We ran BLYP on a (110)-cut slab of TaOsSb (about 13 Å thick (on the ordered crystal's own axes), with Bi for the outermost Sb) and found that its N(E) within ~0.2 eV of EF is 0.244 states/eV per atom.
We ran PBEsol+SOC on CoNi2Cu (space group No. 123) and found that its magnetic moment is 0.67 μB per atom.
We ran DFT-PBEsol on the (010) surface of In4Sn5 (space group No. 12) (7.2 Å film) and found that its calculated bandgap is 0.00 eV.
When Mo on the Cu site (Mo_Cu) in PtCu3 (space group No. 221) (1 in 24) is calculated with DFT-HSE06, the N(E) within ~0.4 eV of EF is 0.241 states/eV per atom.
When substitutional Ni (Ni_W) (12-fold site) in W (tungsten) (space group No. 223) (1 in 32) is calculated with DFT (LDA), the N(E) within ~0.4 eV of EF is 0.481 states/eV per atom.
When Nb on the Ta site (Nb_Ta) in Ta2WMoP4 (space group No. 187) (1 in 8) is calculated with HISS, the N(E) within ~0.4 eV of EF is 0.340 states/eV per atom.
When Ba2Pt2InPbGe4 (space group No. 99) is calculated with DFT-HSE06, the N(E) within ~0.4 eV of EF is 0.290 states/eV per atom.
When C on the N site (C_N) (1-fold site) in LiN3 (lithium azide) (space group No. 166) (1 in 24) is calculated with MACE-MPA-0 (machine-learned potential), the substitutional energy is 1.76 eV.
We ran DFT-PBEsol on ThRuSi3 (space group I4mm) and found that its N(E) within ~0.4 eV of EF is 0.392 states/eV per atom.
When the (110) surface of Sc2PdCuAl4 (space group No. 38) (8.8 Å film) is calculated with optB86b-vdW (remark: doubtful: it includes the strain energy of another functional's geometry), the surface formation energy is 2.00 J/m².
We ran rVV10 on O on the N site (O_N) in VNCl4 (space group No. 2) (1 in 6) and found that its cell spin magnetic moment is 1 μ_B.
When a neutral Na monovacancy (V_Na) (site 1 of 2) in Na2NiPbO4 (space group No. 10) (32-atom cell) is calculated with DFT-PBEsol, the cell spin magnetic moment is 7 μ_B and the highest spin magnetic moment among all atomic sites is 1.491 μ_B.
We ran DFT-PBEsol on Pd9NiSn2 (space group P4/mmm) (remark: not the ground state; doubtful) and found that its N(E) within ~0.4 eV of EF is 1.065 states/eV per atom.
When the (11-20) surface of Ga3AlP3Sb (space group R3m) (9.9 Å film) is calculated with mBEEF (remark: doubtful: it includes the strain energy of another functional's geometry), the surface formation energy is 0.64 J/m².
When a neutral Ti-on-Al antisite (site 1 of 3) in Y2TiPt3Al4 (space group P-4m2) (30-atom cell, from the pure elements) is calculated with DFT-HSE06 (remark: doubtful: it includes the strain energy of another functional's geometry), the E_f is 0.75 eV.
When a neutral Ca monovacancy (V_Ca) in Ca2Pd3Zn (space group No. 166) (24-atom cell) is calculated with DFT-r2SCAN, the average outward relaxation of the first-neighbor shell around the defect is -0.057 angstrom and the maximum change in position of a host atom is 0.777 angstrom.